## InGaZnO4 in a low-density amorphous state at 4.75 g/cm³, O atom (neighbours Ga at 1.84 Å (which has 4 O), Zn at 1.94 Å (4 O), In at 2.12 Å (5 O)), defect-free, melt-quenched sample 8
DFT (r2SCAN) results
remark: not checked against measurements; a learned potential made the glass
initial-state O 1s core-level binding energy shift relative to the O average in the defect-free film: -0.28 eV

## amorphous phase of In-Ga-Zn-O with 1:4:1 cation stoichiometry, O atom (bonded to 1 In and 3 Ga; to 1 In and 2 Ga without the defect; 3.33 Å from the defect) at an O vacancy holding one H (charge -1; as H on metal; the missing O was bonded to 1 In and 2 Ga; nearest metals Ga at 1.7 Å, In at 1.8 Å, Ga at 2.3 Å, Ga at 3.2 Å and Ga at 3.3 Å)
DFT (r2SCAN) results
remark: not checked against measurements; a learned potential made the glass; metals trap two of the electrons, and in HSE06 such forms are almost never as stable as charge +1; without the cell's charged background, about 0.2 eV higher per unit of positive charge; with the core hole its sign may differ
initial-state O 1s core-level binding energy shift relative to the O average in the defect-free film: 0.22 eV
O 1s binding energy shift without final-state effects, relative to the same atom in the absence of the defect: 0.08 eV

## amorphous In-Ga oxide (In:Ga = 1:1), O atom (bonded to 3 Ga; 2.79 Å from the defect) at an O vacancy holding one H (charge +1; as H on metal; the missing O was bonded to 1 In and 2 Ga; nearest metals Ga at 1.8 Å, In at 2.0 Å, Ga at 2.7 Å, Ga at 3.0 Å and In at 3.2 Å)
DFT (r2SCAN) results
remark: not checked against measurements; a learned potential made the glass; without the cell's charged background, about 0.2 eV higher per unit of positive charge; with the core hole its sign may differ
initial-state O 1s core-level binding energy shift relative to the O average in the defect-free film: -0.13 eV
O 1s binding energy shift without final-state effects, relative to the same atom in the absence of the defect: 0.03 eV

## indium gallium oxide (amorphous, 3 In per 1 Ga), O atom (bonded to 2 In and 1 Ga; 2.78 Å from the defect) at interstitial H (charge +1; as a hydroxyl; nearest metals In at 2.4 Å, Ga at 2.6 Å, In at 2.7 Å, In at 2.9 Å and Ga at 3.2 Å)
DFT (r2SCAN) results
remark: not checked against measurements; a learned potential made the glass; without the cell's charged background, about 0.2 eV higher per unit of positive charge; with the core hole its sign may differ
initial-state O 1s core-level binding energy shift relative to the O average in the defect-free film: -0.20 eV
O 1s binding energy shift without final-state effects, relative to the same atom in the absence of the defect: 0.09 eV